DFT results

crystal, symmetry, method, remark, total energy with respect to the Pbcm configuration with 33% unlike-atom pairs [meV atom⁻¹]
SiSeS, Pccm, MACE-MPA-0 (machine-learned potential), doubtful: it includes the strain energy of another functional's geometry, 2.729